Simulation summary

Compound & Symmetry & System & Functional & Remark & Result \\
\hline
VN & I41md & - & HSE06 with spin–orbit coupling & - & undoped Seebeck coefficient with scattering by density of states (300 K) 566 μV/K; undoped Seebeck coefficient with scattering by density of states (600 K) 298 μV/K; undoped Seebeck coefficient with scattering by density of states (900 K) 213 μV/K \\
TbRhSi3 & I4mm & - & r²SCAN with spin–orbit coupling & The undoped crystal's own electrons and holes change the coefficient by 10 μV/K or more up to 10²¹ per cm³ at 300 K, up to 10²¹ at 600 K and up to 10²¹ at 900 K, and the second set's often at heavier doping and lower temperature too. Those values hang on the overlap, and on giving electrons and holes the same relaxation time. In the DFT code and without spin-orbit coupling, HSE06 gives these bands no gap & undoped carriers of each sign (300 K) 3.8e+21 per cm³; undoped carriers of each sign (600 K) 3.8e+21 per cm³; undoped carriers of each sign (900 K) 3.8e+21 per cm³ \\
FeGeO3 clinopyroxene & - & evaluated at temperature T = 600 K & r²SCAN+U & - & median free path (heat carriers) 20 nm; median speed (heat carriers) 3.1 km/s; median lifetime (heat carriers) 5.5 ps \\
B2CS & I-42d & electrons & HSE06 with spin–orbit coupling & - & Seebeck coefficient at 900 K (doping 1e+18 per cm³) -614 μV/K; Seebeck coefficient at 900 K (doping 1e+19 per cm³) -417 μV/K; Seebeck coefficient at 900 K (doping 1e+20 per cm³) -228 μV/K; Seebeck coefficient at 900 K (doping 1e+21 per cm³) -78 μV/K \\
SrAg2ZnF8 & P-1 & - & r²SCAN and HSE06 & - & electronic permittivity 2.71; ionic permittivity 5.23; refractive index 1.65; birefringence 0.238; reflectance below the gap 0.060; electronic polarisability 14.7 Å³ per formula unit \\
Cu2Al2Se3S & C2 & evaluated at temperature T = 300 K & DFT (r2SCAN) & - & lattice thermal conductivity 5.8 W/(m K); isotopically pure lattice thermal conductivity 5.8 W/(m K); lattice thermal conductivity in 100 nm grains 2.4 W/(m K); lattice thermal diffusivity 3.2 mm²/s; isochoric heat capacity 1.81 MJ/(m³ K); heat capacity weighted anharmonic linewidth percent of frequency 2.4 \\
α-Cu2P2O7 & - & - & r²SCAN and HSE06 & - & electronic permittivity 3.06; ionic permittivity 3.90; refractive index 1.75; birefringence 0.157; reflectance below the gap 0.074; electronic polarisability 12.0 Å³ per formula unit \\
ZnIn2Te4 & P-42m & conduction electrons & r²SCAN with spin–orbit coupling & The undoped crystal's own electrons and holes change the coefficient by 10 μV/K or more up to 10¹⁸ per cm³ at 900 K, and the second set's often at heavier doping and lower temperature too. Those values hang on the gap, and on giving electrons and holes the same relaxation time. r2SCAN usually makes a gap too narrow. HSE06 gives these bands a gap of 1.23 eV & Seebeck coefficient at 900 K (doping 1e+18 per cm³) -555 μV/K; Seebeck coefficient at 900 K (doping 1e+19 per cm³) -373 μV/K; Seebeck coefficient at 900 K (doping 1e+20 per cm³) -189 μV/K; Seebeck coefficient at 900 K (doping 1e+21 per cm³) -68 μV/K \\